Calculated properties

At the optB88-vdW//rev-vdW-DF2 level, MoOBr adsorbate on the silicon-terminated (112) face of tetragonal-phase MoSi2 (remark: the same calculation in rev-vdW-DF2 missed its lab check on binding energies) shows a harmonic free energy of adsorption at 10 Pa (200 °C) of -4.17 eV, a harmonic free energy of adsorption at 10 Pa (300 °C) of -3.87 eV and a harmonic free energy of adsorption at 10 Pa (400 °C) of -3.58 eV.